Simulation summary

We ran mBJ on a Ge-for-N substitution (site 2 of 2) in orthorhombic magnesium molybdenum nitride Mg₃MoN₃ in Cmcm (1 in 12) and found that its computed gap between filled and empty levels is 0.000 eV.

When Sb substituting for Te (site 5 of 5) in Zn8Se3Te5 in P3m1 (1 in 15) is calculated with HSE06, the computed gap between filled and empty levels is 0.000 eV.

We ran HSE06 on a neutral Te-on-Sn antisite (site 1 of 2) in PbSn3Te4 in Cmmm (32-atom cell) and found that its computed gap between filled and empty levels is 0.000 eV.

When a Cl-for-S substitution (site 6 of 6) in trigonal magnesium lead tin sulfide MgPb₃Sn₂S₆ in P3m1 (1 in 18) is calculated with PBEsol (remark: doubtful: the moment doesn't fit the electron count, so bands are partly filled on this k-mesh), the computed gap between filled and empty levels is 0.000 eV.

We ran HSE06+D3(BJ) on orthorhombic gallium bismuth selenide Ga₈BiSe₇ in Aem2 (far pair) and found that its computed gap between filled and empty levels is 0.000 eV.

We ran HSE06 on an As-for-Se substitution in hexagonal YSeF in P6̄m2 (5.56% As) and found that its computed gap between filled and empty levels is 0.000 eV, its net spin moment of the cell is 1 μB and its largest spin moment on one atom is 0.304 μB.

When neutral interstitial Cu in tetragonal beryllium copper chloride BeCu₂Cl₄ in I4̄2m (35-atom cell) is calculated with CAM-B3LYP, the computed gap between filled and empty levels is 3.880 eV, the net spin moment of the cell is 1 μB and the largest spin moment on one atom is 0.140 μB.

When a neutral O monovacancy (site 8 of 8) in monoclinic Na₂Te₃Mo₃O₁₆ in C2 (24-atom cell) is calculated with TASK, the computed gap between filled and empty levels is 1.654 eV.

We ran LDA on As substituting for S (site 2 of 2) in Mo2STe3 in P3m1 (1 in 6) and found that its computed gap between filled and empty levels is 0.000 eV.

When a Te-for-Ge substitution in half-Heusler TiPtGe (25% Te) is calculated with DD-r2SCANH, the computed gap between filled and empty levels is 0.000 eV, the net spin moment of the cell is 2 μB and the largest spin moment on one atom is 0.587 μB.

When As substituting for Te (site 3 of 3) in W2Mo2S5Te3 in P3m1 (1 in 9) is calculated with r2SCAN, the computed gap between filled and empty levels is 0.000 eV.

We ran HSE06 on an Au-for-Hg substitution (site 3 of 4) in trigonal cadmium mercury telluride CdHg₂Te₃ in P3m1 (1 in 12) and found that its computed gap between filled and empty levels is 0.000 eV.

When Ge substituting for P (site 1 of 2) in Ga4NP3 in Pmm2 (1 in 12) is calculated with HSE06, the computed gap between filled and empty levels is 0.000 eV.

When an Ir-for-Si substitution (site 2 of 2) in β-FeSi₂ (1 in 16) is calculated with PBEsol, the computed gap between filled and empty levels is 0.050 eV.

When a neutral Mn-on-U antisite in orthorhombic uranium manganese oxide UMnO₄ in Imma (24-atom cell) is calculated with HSE06, the computed gap between filled and empty levels is 0.000 eV, the net spin moment of the cell is 21 μB and the largest spin moment on one atom is 3.994 μB.

We ran r2SCAN on an Ir-for-Ru substitution in trigonal strontium ruthenium oxide SrRu₂O₆ in P3̄1m (1 in 6) (remark: doubtful) and found that its computed gap between filled and empty levels is 0.624 eV.